DFT results

[r2SCAN+U] orthorhombic YFO, (100)-oriented surface: surface energy = 1.36 J/m2
[phonons alone in r2SCAN, at 300 K] Ca2YCu2Si2S in P63/mmc: mean free path of electrons at 300 K in r2SCAN, with any correction for spin-orbit coupling = 9.3 nm, phonon-limited resistivity at 300 K in r2SCAN, with any correction for spin-orbit coupling = 28.01 μΩ cm
[Boltzmann equation in r2SCAN+rVV10] BiIrS in P213, temperature: 300: mean lattice thermal conductivity at 300 K by the Boltzmann equation in r2SCAN = 18.53 W/(m K), lattice thermal conductivity in its worst direction at 300 K by the Boltzmann equation in r2SCAN = 18.53 W/(m K), ratio of the best direction's lattice thermal conductivity to the worst's at 300 K by the Boltzmann equation in r2SCAN = 1.00, mean width of the phonons, as a share of their frequency, at 300 K by the Boltzmann equation in r2SCAN = 0.20 %, share of the lattice thermal conductivity that is tunnelling between modes at 300 K by the Boltzmann equation in r2SCAN = 0.00 %
[Boltzmann equation in r2SCAN+rVV10] magnesium indium nitride (MgIn2N2) in R-3m, #166, temperature: 300, grain: 20: mean lattice thermal conductivity at 300 K by the Boltzmann equation in r2SCAN = 10.96 W/(m K), lattice thermal conductivity in its worst direction at 300 K by the Boltzmann equation in r2SCAN = 10.54 W/(m K), ratio of the best direction's lattice thermal conductivity to the worst's at 300 K by the Boltzmann equation in r2SCAN = 1.06, mean width of the phonons, as a share of their frequency, at 300 K by the Boltzmann equation in r2SCAN = 2.50 %, share of the lattice thermal conductivity that is tunnelling between modes at 300 K by the Boltzmann equation in r2SCAN = 1.00 %, mean lattice thermal conductivity in r2SCAN with dispersion forces at 300 K in grains of 20 nm = 3.99 W/(m K)
[r²SCAN] titanium nitride (Ti3N) in P6_322, #182: energy of formation = -1.08 eV/atom
[r²SCAN] cesium rubidium calcium phosphide (CsRb3CaP) in P4/nmm, #129 (remark: the magnetic order is undecided): largest atomic moment = 0.03 μB, magnetisation = 0.01 T, size of the spin polarisation at Fermi level = 1 %
[r²SCAN] KLi7(O2)4 in P-3m1, #164: net moment = 0.00 μB/atom
[r²SCAN] YZr2Pt2CuSb4 in Cc, #9: net moment = 0.00 μB/atom